At the r2SCAN meta-GGA level, VHfO3 (R-3) shows a net moment of 0.00 μB/atom.